Simulation summary

Q: What does DFT (r2SCAN) give for tantalum trialuminide [I4/mmm] (D0₂₂, (001)[110] shear, other stress components relaxed)?
A: The shear modulus (at small strain) is 117 GPa.

Task: estimate the DFT (r2SCAN) result for cobalt aluminide [Pm-3m] (fully relaxed (123)[-1-11] shear deformation).
Answer: shear modulus (at small strain) 125 GPa

Task: estimate the DFT (r2SCAN) result for strontium fluoride [Fm-3m] (CaF2-type, under pure shear stress on (111) along [11-2]).
Answer: shear modulus (at small strain) 37 GPa

Q: What does DFT (r2SCAN) give for ruthenium dioxide [P42/mnm] (rutile-type structure, shear on (110) along [001], other stresses relaxed)?
A: The shear modulus (at small strain) is 123 GPa.